Simulation summary

Compound; Space group; System; Functional; Density of states within about 0.4 eV of the Fermi level [states/eV per atom]
Al₆SrZn₂; P4/mmm; point defect V_Zn⁰, 36-atom cell; r2SCAN+SOC; 0.397
γ-CuTi-type AgTi; -; point defect Ta_Ti, 1 in 16; AM05; 0.632
B1 indium(III) arsenide; -; point defect Ag_In, 1 in 16; DFT-PBEsol; 0.525
RhRuZr₂; Amm2; -; optPBE-vdW; 0.535
AlLuPd; P31m; point defect Ag_Pd (6-fold site), 1 in 9; DFT-PBEsol; 0.591
Hf₂NbSi₈Ti; Pm; point defect Ta_Hf (site 1 of 2), 1 in 4; DFT-HSE06; 0.301
NbTi₉Zn₂; P4/mmm; -; AM05; 1.352
Rb2NaMgF6; I4/mmm; Cs substituting for Rb, 1 in 6; DFT-r2SCAN; 1.425
Ge₂Ni₂PdPt; P4mm; point defect Ga_Ge (next to 4 Ni, 1 Pd and 4 Pt), 1 in 8; DFT-r2SCAN; 0.209
In₃NiSi₂Y₃; P31m; point defect Y_In⁰, 27-atom cell; DFT-PBEsol; 0.497
Ir₃Ru₃W₂; Pm; point defect Pd_Ir (site 3 of 3), 1 in 12; DFT-r2SCAN; 0.493
HfTa5C6; P4/mmm; -; HSEsol; 0.243
Ba₂HfNbO₆; I4/mmm; point defect F_O, 1 in 18; DFT-r2SCAN; 0.306
C₅Ta₂W₃; Amm2; point defect V_W⁰ (site 2 of 2), 30-atom cell; DFT-PBEsol; 0.440
Ca₃Ge₄Ru₄; I4̄3m; -; DFT-PBEsol; 0.540
Ag₅MgPd₆; C2/m; -; DFT-HSE06; 0.271